* zircon-type ZrSiO₄, Ni replacing Si: r2SCAN meta-GGA (remark: this charge state isn't settled) shortest Ni–O bond length, q = 0 1.74 Å, distance of the Ni atom from the lattice site, charge 0 0.00 Å